{"formula": "magnesium-doped ZrO2 in the polar Pca2_1 phase, Mg on 3.12% of cation sites with compensating V_O on 1.56% of O sites", "case": "(111) film at -2% biaxial strain, one quasi-random Zr31MgO63 cell, uniform polarization reversal with oxygen crossing the cation planes, through Pbcm", "xc": "r2SCAN", "remark": "the same calculation in r2SCAN+rVV10 missed its lab check; real films switch at far lower fields", "intrinsic Ec from the steepest slope of the path (forward) [MV/cm]": 13.5, "intrinsic coercive field for backward switching, from the steepest slope of the energy path [MV/cm]": 14.0}
{"formula": "substoichiometric polar Pca2_1 HfO2 with uncompensated oxygen vacancies occupying 1.56% of the O sublattice", "case": "(001) film at +2% biaxial strain, Hf32O63 cell, uniform polarization reversal with oxygen crossing the cation planes, through Pbcm", "xc": "LDA", "remark": "the same calculation in r2SCAN+rVV10 missed its lab check; real films switch at far lower fields", "intrinsic Ec from the steepest slope of the path (forward) [MV/cm]": 15.6, "intrinsic coercive field for backward switching, from the steepest slope of the energy path [MV/cm]": 15.7}
{"formula": "polar orthorhombic (Pca21) ZrO2 with Sc on 6.25% of the cation sites and compensating vacancies on 1.56% of the O sites", "case": "(111) film at -3% biaxial strain, one quasi-random Zr30Sc2O63 cell, uniform polarization reversal through the tetragonal structure", "xc": "r2SCAN", "remark": "the same calculation in r2SCAN+rVV10 missed its lab check; real films switch at far lower fields", "intrinsic Ec from the steepest slope of the path (forward) [MV/cm]": 6.7, "intrinsic coercive field for backward switching, from the steepest slope of the energy path [MV/cm]": 8.8}
{"formula": "HfO2:Ti (Pca2₁, Ti on 6.25% of cation sites)", "case": "(111) film at +1% biaxial strain, one quasi-random Hf30Ti2O64 cell, uniform polarization reversal through the tetragonal structure", "xc": "r2SCAN+rVV10", "remark": "this method missed its lab check; the tetragonal structure is distorted; real films switch at far lower fields", "intrinsic Ec from the steepest slope of the path (forward) [MV/cm]": 14.1, "intrinsic coercive field for backward switching, from the steepest slope of the energy path [MV/cm]": 20.6}
{"formula": "polar orthorhombic (Pca21) ZrO2 with Ca on 3.12% of the cation sites and compensating vacancies on 1.56% of the O sites", "case": "(001) film at +2% biaxial strain, one quasi-random Zr31CaO63 cell, uniform polarization reversal with the polar and spacer layers swapping roles", "xc": "PBEsol", "remark": "the same calculation in r2SCAN+rVV10 missed its lab check; real films switch at far lower fields", "intrinsic Ec from the steepest slope of the path (forward) [MV/cm]": 23.3, "intrinsic coercive field for backward switching, from the steepest slope of the energy path [MV/cm]": 15.5}
{"formula": "polar orthorhombic (Pca21) ZrO2 with Bi on 6.25% of the cation sites and compensating vacancies on 1.56% of the O sites", "case": "stress-free, one quasi-random Zr30Bi2O63 cell, uniform polarization reversal with oxygen crossing the cation planes, through Pbcm", "xc": "r2SCAN", "remark": "the same calculation in r2SCAN+rVV10 missed its lab check; real films switch at far lower fields", "intrinsic Ec from the steepest slope of the path (forward) [MV/cm]": 15.4, "intrinsic coercive field for backward switching, from the steepest slope of the energy path [MV/cm]": 13.8}
{"formula": "ZrO2:Ge (Pca2₁, Ge on 6.25% of cation sites)", "case": "(001) film at -3% biaxial strain, one quasi-random Zr30Ge2O64 cell, uniform polarization reversal with oxygen crossing the cation planes, through Pbcm", "xc": "LDA", "remark": "the same calculation in r2SCAN+rVV10 missed its lab check; real films switch at far lower fields", "intrinsic Ec from the steepest slope of the path (forward) [MV/cm]": 10.8, "intrinsic coercive field for backward switching, from the steepest slope of the energy path [MV/cm]": 11.3}
{"formula": "gadolinium-doped ZrO2 in the polar Pca2_1 phase, Gd on 6.25% of cation sites with compensating V_O on 1.56% of O sites", "case": "(111) film at -2% biaxial strain, one quasi-random Zr30Gd2O63 cell, uniform polarization reversal with oxygen crossing the cation planes, through Pbcm", "xc": "r2SCAN+rVV10", "remark": "this method missed its lab check; the polar phase is strongly distorted; real films switch at far lower fields", "intrinsic Ec from the steepest slope of the path (forward) [MV/cm]": 12.9, "intrinsic coercive field for backward switching, from the steepest slope of the energy path [MV/cm]": 12.5}
{"formula": "w-GaN:Sc with Sc at 16.7% of cation sites", "case": "(0001) film at 0% biaxial strain, one quasi-random Ga40Sc8N48 cell, uniform polarization reversal through the layered hexagonal structure", "xc": "r2SCAN+rVV10", "remark": "this method missed its lab check; real films switch at far lower fields", "intrinsic Ec from the steepest slope of the path (forward) [MV/cm]": 35.4, "intrinsic coercive field for backward switching, from the steepest slope of the energy path [MV/cm]": 35.6}
{"formula": "Be/Si co-substituted wurtzite AlN with cation-site fractions of 12.5% Be and 12.5% Si", "case": "stress-free, one quasi-random Al36Be6Si6N48 cell, uniform polarization reversal through the layered hexagonal structure", "xc": "LDA", "remark": "the same calculation in r2SCAN+rVV10 missed its lab check; real films switch at far lower fields", "intrinsic Ec from the steepest slope of the path (forward) [MV/cm]": 29.9, "intrinsic coercive field for backward switching, from the steepest slope of the energy path [MV/cm]": 29.5}
{"formula": "calcium-doped Hf0.5Zr0.5O2 in the polar Pca2_1 phase, Ca on 3.12% of cation sites with compensating V_O on 1.56% of O sites", "case": "(001) film at 0% biaxial strain, one quasi-random Zr16Hf15CaO63 cell, uniform polarization reversal with the polar and spacer layers swapping roles", "xc": "PBEsol", "remark": "the same calculation in r2SCAN+rVV10 missed its lab check; real films switch at far lower fields", "intrinsic Ec from the steepest slope of the path (forward) [MV/cm]": 10.4, "intrinsic coercive field for backward switching, from the steepest slope of the energy path [MV/cm]": 9.7}
{"formula": "lanthanum-doped Hf0.5Zr0.5O2 in the polar Pca2_1 phase, La on 6.25% of cation sites with compensating V_O on 1.56% of O sites", "case": "(111) film at +2% biaxial strain, one quasi-random Hf15Zr15La2O63 cell, uniform polarization reversal through the tetragonal structure", "xc": "PBEsol", "remark": "the same calculation in r2SCAN+rVV10 missed its lab check; the tetragonal structure is distorted; real films switch at far lower fields", "intrinsic Ec from the steepest slope of the path (forward) [MV/cm]": 17.1, "intrinsic coercive field for backward switching, from the steepest slope of the energy path [MV/cm]": 5.4}